First-principles data

Cu<sub>2</sub>CdGeTeSe<sub>3</sub> (space group Cm) by r2SCAN+rVV10 => r.m.s. amplitude of vibration of selenium parallel to the a axis at 298 K 0.108 Å, RMS atomic displacement (Se, b axis, 298 K) 0.108 Å, 298 K rms displacement ⟨u_c²⟩^(1/2) of selenium atoms 0.105 Å
MgIn<sub>2</sub>SnAs<sub>4</sub> (space group I-42m) by r2SCAN+rVV10 => 298 K rms displacement ⟨u_c²⟩^(1/2) of magnesium atoms 0.122 Å, rms vibrational amplitude of magnesium in a direction perpendicular to c at 298 K 0.120 Å, 298 K rms displacement ⟨u_c²⟩^(1/2) of indium atoms 0.114 Å, rms vibrational amplitude of indium in a direction perpendicular to c at 298 K 0.113 Å, 298 K rms displacement ⟨u_c²⟩^(1/2) of tin atoms 0.098 Å, rms vibrational amplitude of tin in a direction perpendicular to c at 298 K 0.106 Å